formula & symmetry & system & method & remark & result \\
\hline
MnCo5Al6 & Cmmm & (001) surface, ending in half a plane of MnCo2 over 3 Al & r²SCAN & - & tensile surface stress τ averaged over in-plane directions 2.1 N/m \\
HfGe2O6 (110) surface & C2/c & top layer GeO2, then O & r²SCAN & - & outward relaxation of surface Ge atoms relative to the slab center 0.01 Å \\
NdFe2Si2 & I4/mmm & (001) surface, ending in Si over 2 Fe & r²SCAN & - & work function 4.53 eV \\
Na2Si2O5 & P21/c & (10-2) surface, ending in Na over 2 O & r²SCAN & - & specific surface energy 1.33 J m⁻² \\
Ca3InP3 & Pnma & In vacancy defect & r2SCAN with HSE06 band edges & further charges may be stable & trap level Et − Ev (3+/+) 0.28 eV; trap depth Ec − Et (3+/+) 1.39 eV; trap level Et − Ev (+/2−) 0.65 eV; trap depth Ec − Et (+/2−) 1.03 eV; trap level Et − Ev (2−/3−) 0.69 eV; trap depth Ec − Et (2−/3−) 0.99 eV \\
CaCu5-type LaNi5 & - & neutral Ni vacancy defect, Ni-rich chemical potential, lattice site 2c, frac. coords. [1/3, 2/3, 0] & r²SCAN & - & unrelaxed formation energy E_f 0.99 eV; change in net magnetic moment -0.5 Bohr magnetons \\
NiAs-type PtBi & P63/mmc & dilute Ga solute & r²SCAN & it replaces Bi & enthalpy of solution at saturation 0.51 eV; solute relaxation volume -11.3 Å³ per solute atom \\
L12 VRh3 & - & neutral vanadium vacancy defect, V-rich limit & r²SCAN & - & unrelaxed formation energy E_f 3.23 eV; change in net magnetic moment 0.0 Bohr magnetons \\
ZnGaAsS & R3m & substitutional Al on the Zn site & r2SCAN with HSE06 band edges & - & trap level Et − Ev (+/0) 1.90 eV; trap depth Ec − Et (+/0) 0.02 eV \\
Cu3Al & Pmmn & dilute Sc solute & r²SCAN & it replaces Al & enthalpy of solution at saturation 0.77 eV; solute relaxation volume 7.0 Å³ per solute atom \\
Nb6MnRh & Pm-3 & (110) surface, ending in 2 Nb over 2 Nb and MnRh and, on the other side, ending in 2 Nb over MnRh & r²SCAN & - & mean E_surf 2.73 J m⁻²; mean direction-averaged surface stress (tensile positive) 1.8 N/m \\
NbO (100) surface & Pm-3m & top layer NbO2, then Nb2O and, on the other side, top layer Nb2O, then NbO2 & r²SCAN & - & mean E_surf 1.67 J m⁻²; mean direction-averaged surface stress (tensile positive) 3.6 N/m \\